Crystal, Space group, System, Method, Remark, Result
wurtzite AlN, -, "Y_Al-Ti_Al complex, charge -1, spin 1, about Cs symmetry, nucleus: Al with 4 N at 1.83 to 1.91 Å, 3.17 Å from the atom with the most spin, mean of 2 alike", HSE06, the isotropic part lacks core polarization, principal ²⁷Al hyperfine value (smallest in size) 4.32 MHz; principal ²⁷Al hyperfine value (middle in size) 5.07 MHz; principal ²⁷Al hyperfine value (largest in size) 6.50 MHz
Si4O5N2 on (001)-oriented Si, -, Si atom (bonded to 2 O at 1.62 to 1.63 Å and 2 Si at 2.37 to 2.42 Å; bonded to the added O; 0.9 Å into the Si from the interface) at a regular Si-Si bond with added O (charge 0; 0.9 Å into the Si from the interface) in a stack, HSE06, one small model of the interface, intrinsic-atomic-orbital (IAO) charge of Si (ground state) 1.06 e
oxygen vacancy (V_O) close to the interface of SnO(001) with amorphous Al2O3, -, "layer: amorphous Al2O3, distance from interface 2: 1.5 Å, bonded atoms: 3 Al", HSE06+D3(BJ), one site in one model; one charge is only metastable; a lower structure may be missing; this method missed its lab check; includes rebonding, mass-weighted displacement ΔQ between the charge states (+2/0) 8.1 amu^½ Å
h-BN, P63/mmc, "N on B's site next to interstitial H, at the measured lattice, charge 0, spin 1/2, about Cs symmetry, nucleus: N with 1 H at 1.00 Å and 2 B at 1.42 Å, 2.41 Å from the atom with the most spin", r2SCAN on HSE06 geometries, in a test radical the isotropic part was over 25% off the all-electron value, isotropic ¹⁴N hyperfine coupling a 2.19 MHz; axial ¹⁴N hyperfine coupling b (A∥ = a + 2b) 1.86 MHz
bare MgO(100), -, "ordered monolayer of the amine C18H39N (R-NH2 → RNH2*, R = octadecyl), 3.79 molecules per nm², 1 per cell", rev-vdW-DF2, not checked against measurements, "reaction energy per molecule (from the uncoated surface and the gas, negative if favourable) -2.08 eV; reaction energy per area (from the uncoated surface and the gas, negative if favourable) -7.9 eV/nm²"
β-Si3N4, -, "Rh_Si center, charge -1, spin 1, about C1 symmetry, nucleus: Si with 4 N at 1.68 to 1.77 Å, 2.85 Å from the atom with the most spin", r2SCAN on HSE06 geometries, the isotropic part lacks core polarization, isotropic ²⁹Si hyperfine coupling a 4.54 MHz; axial ²⁹Si hyperfine coupling b (A∥ = a + 2b) -0.76 MHz
amorphous phase of In-Ga-Zn-O with 10:1:1 cation stoichiometry, -, "In atom (bonded to 6 O; to 5 O without the defect; 3.48 Å from the defect) at an O vacancy with one H 2.3 Å away (charge -1; as H on metal; the missing O was bonded to 3 In; the metals nearest to the vacant site are In at 1.5 Å, In at 1.9 Å, In at 2.3 Å, In at 3.1 Å and In at 3.5 Å)", HSE06 on r2SCAN geometries, "such values missed their lab check, which had only other elements; a learned potential made the glass; it may ionize in a larger cell; metals trap two of the electrons, and in HSE06 such forms are almost never as stable as charge +1", quadrupole coupling C_Q of ¹¹⁵In 308 MHz
amorphous In-Zn oxide (In:Zn = 1:1), -, "O atom (bonded to 2 In and 3 Zn; to 2 In and 2 Zn without the defect; 3.10 Å from the defect) at interstitial H (charge +1; as a hydroxyl; nearest metals In at 2.6 Å, In at 2.7 Å, In at 2.8 Å, Zn at 3.0 Å and In at 3.1 Å)", LAK on r2SCAN geometries, such values missed their lab check; a learned potential made the glass, quadrupole coupling C_Q of ¹⁷O 0.80 MHz
clean (110) surface of InP, -, "reaction Sb (adatom) + P (top layer) → Sb (top layer) + P (adatom) (an adatom's exchange into the top layer), slab model with a 1.47 nm² lateral cell", transition-state theory on HSE06-D3(BJ)//r2SCAN+rVV10, not checked against measurements, log10 of the rate constant of crossing the barrier in s⁻¹ (400 °C) 5.3; log10 of the rate constant of crossing the barrier in s⁻¹ (550 °C) 6.7; log10 of the rate constant of crossing the barrier in s⁻¹ (700 °C) 7.7
non-crystalline Ga-Zn oxide of metal composition Ga:Zn = 1:2, -, "Ga atom (bonded to 4 O at 1.83 to 1.89 Å) (the higher in coupling of 2 such), quenched sample no. 5, free of defects", r²SCAN, such values missed their lab check; a learned potential made the glass, quadrupole coupling C_Q of ⁷¹Ga 14.1 MHz; field-gradient asymmetry η 0.61
clean (100) surface of germanium with p(2×2) ordering of buckled dimers, -, "O atom (bonded to 2 Ge of the surface) of adsorbed atomic O, adsorbate coverage of 0.78 per nm²", PBEsol ΔSCF on r2SCAN+rVV10 geometries, not checked against measurements; a bond of the surface opens, core-level O 1s binding-energy shift (relative to O bonded to 2 H in gaseous H2O) -5.03 eV
P in-diffusion at hexagonal MoSi2(10-11) with Si termination, -, "P areal density 1.4 nm⁻², initial state: most stable surface site, final state: most stable subsurface site no deeper than 2.15 Å", RPBE + harmonic transition-state theory on rescaled rev-vdW-DF2 geometries and vibrations, not checked against measurements; the saddle leads to a state with a displaced host atom, log10 of the rate constant in s⁻¹ (200 °C) -35.5; log10 of the rate constant in s⁻¹ (300 °C) -27.2; log10 of the rate constant in s⁻¹ (400 °C) -21.3
the reaction Zr(N(CH3)2)3Cp(g) + 2 SiHCl3(g) + 3 H2(g) → ZrSi2(s) + 3 CH3NCH2(g) + 5/2 C2H4(g) + 6 HCl(g), -, -, RPBE//rev-vdW-DF2, "this method missed its lab check, putting depositions too far uphill", electronic reaction energy 6.99 eV; reaction free energy with each gas at 1 bar (200 °C) 2.67 eV; reaction free energy with each gas at 1 bar (300 °C) 1.81 eV; reaction free energy with each gas at 1 bar (400 °C) 0.96 eV
lone Ni adatom on biaxially stretched single-layer WS2 (1.5% tensile strain), -, -, transition-state theory on r2SCAN+rVV10, this method missed its lab check on barriers, rate per path of hopping in the easiest direction (25 °C) 0.00088 s⁻¹; rate per path of hopping in the easiest direction (100 °C) 1.3 s⁻¹; rate per path of hopping in the easiest direction (250 °C) 5300 s⁻¹; rate per path of hopping in the easiest direction (400 °C) 540000 s⁻¹
W(110) (clean surface), -, "C atom (bonded to H, 2 C and Mo, and to W of the surface; C-C 1.45 to 1.53 Å, C-Mo 2.32 Å, C-surface W 2.33 Å) of intact adsorbed Mo(C6H6)2, adsorbate coverage of 0.88 per nm²", PBEsol ΔSCF on r2SCAN+rVV10 geometries, "its lab check passed, but had no case like this; partly dissociated, with a bond stretched by over 18%", "core-level C 1s binding energy (from the Fermi level, calibrated to one measured line) 284.44 eV"
"Si dangling bond with C, C, N back bonds plus an extra F, near the interface of nitrided SiO2 and 4H-SiC(11-20)", -, Δz = 0.7 Å into 4H-SiC from interface 1, HSE06, "one site in one model; the site was built around H, so may be tight; a lower structure may be missing; not checked against measurements", binding energy (positive if bound) relative to interstitial F 6.8 Å into the 4H-SiC (Fermi level at the VBM of 4H-SiC) 5.30 eV; binding energy (positive if bound) relative to interstitial F 6.8 Å into the 4H-SiC (Fermi level at mid-gap of 4H-SiC) 7.03 eV; binding energy (positive if bound) relative to interstitial F 6.8 Å into the 4H-SiC (Fermi level at the CBM of 4H-SiC) 5.09 eV
Hf, P63/mmc, Fe migration by the interstitial mechanism, optB86b-vdW on r2SCAN geometries, not checked against measurements; activation energies built on it missed their lab check, migration barrier (along [001]) 0.19 eV; migration barrier (in all three dimensions) 0.38 eV
Ga2O3 with an amorphous structure, -, "O atom (neighbours Ga at 1.86 Å (which has 4 O), Ga at 1.87 Å (4 O), Ga at 1.92 Å (4 O); 2.36 Å from the defect) at an O vacancy (charge 0; the missing O was bonded to 3 Ga; nearest metals Ga at 1.6 Å, Ga at 1.8 Å, Ga at 2.1 Å, Ga at 3.1 Å and Ga at 3.3 Å)", r²SCAN, not checked against measurements; a learned potential made the glass; with the core hole its sign may differ, initial-state O 1s binding-energy shift (relative to its element's mean in the defect-free film) 0.28 eV; initial-state O 1s binding-energy shift (relative to the same atom without the defect) 0.55 eV
encounter complex of SiH(CH3)3 and GeH2 preceding the gas-phase insertion that yields CH3GeH2SiH(CH3)CH3, -, in the singlet electronic state, ωB97M-V//ωB97X-D3(BJ), not checked against measurements, enthalpy at 298 K relative to the separated reactants -51.5 kJ/mol
AlCl3* decomposition to AlCl2* + Cl* over Al/Ni-terminated NiAl(110) with 22.4 atoms/nm² of predeposited nickel, -, slab area 0.94 × 10⁻¹⁴ cm² per cell, harmonic transition-state theory on rev-vdW-DF2, "this method missed its lab check on clean surfaces' barriers; may be too fast, as any rise to the separated fragments isn't counted", log10 of the reaction probability per collision from the gas (300 °C) 0.0
Ir(111) (clean surface), -, "C atom (bonded to 3 H and N; one of 4 alike) of intact adsorbed Hf(NEtMe)4, adsorbate coverage of 0.63 per nm²", PBEsol ΔSCF on r2SCAN+rVV10 geometries, "its lab check passed, but had no case like this", "core-level C 1s binding energy (from the Fermi level, calibrated to one measured line) 284.50 eV"
4H-SiC, -, "substitutional vanadium impurity at the Si site next to a substitutional Sc impurity at the Si site, 4H polytype, charge -1, spin 1/2, on the quasi-cubic site of Si and the quasi-cubic site of Si, about C1 symmetry, nucleus: Si with 4 C at 1.86 to 1.89 Å, 3.07 Å from the atom with the most spin, mean of 2 alike", r2SCAN on HSE06 geometries, -, net spin on the atom (in its Voronoi cell) 0.010 electrons
pre-reactive complex for gas-phase ligand exchange between TaHI4 and BH3 to form TaH2I3 and BH2I, -, in the singlet electronic state, r2SCAN-D4//ωB97X-D3(BJ), not checked against measurements, enthalpy at 298 K relative to the separated reactants -140.0 kJ/mol
hexagonal GaN, -, "Ge_Ga-Fe_Ga complex, μ_tot(q = +1) = 5 μB, μ_tot(q = 0) = 4 μB", DD-r2SCAN, -, mass-weighted displacement ΔQ between the charge states (+1/0) 0.94 amu^½ Å; largest displacement of an atom between the charge states (+1/0) 0.09 Å